Calculated properties

3R-Nb2CS2 by DFT-LDA -> density of states within about 0.4 eV of the Fermi level 0.303 states/eV per atom
(11-20) ordered Ga0.2Al0.8P surface (space group R3m, No. 160), 7.8 Å thick film by SCAN -> ionization potential 6.0 eV
Co4NiSi10 (space group P-1), Au substituting for Co (site 2 of 2), 1 in 8 by GGA-PBE -> lattice constant a 3.834 Å, lattice constant b 6.646 Å, lattice constant c 8.600 Å, mean distance from the doped site to its 8 nearest neighbours 2.530 Å, change in volume per atom 3.381 %
germanium disulphide (GeS2) (space group P42/nmc, No. 137), free-standing 2D crystal, thickness 1 layer by HSE06@PBE -> theoretical band gap 2.6 eV [experimental value: bulk GeS2 (phase not stated): band gap = 3.4 eV]
(100) ZrCo2Si2 surface (space group I4/mmm, No. 139), 3.7 Å thick film by SevenNet-l3i5 (machine-learned potential) -> surface energy 2.2 J/m²
(11-20) TaZrC2 surface (space group R-3m, No. 166), 4.8 Å thick film by GGA-PBEsol -> work function 3.8 eV
ordered CdS0.5Se0.5 (space group R-3m, No. 166) by GGA-PBE -> volume 22 Å³ per atom
(100) Al4RuMo surface (space group Cmmm, No. 65), 4.5 Å thick film by r²SCAN+rVV10 (remark: doubtful: it includes the strain energy of another functional's geometry) -> surface energy 2.0 J/m²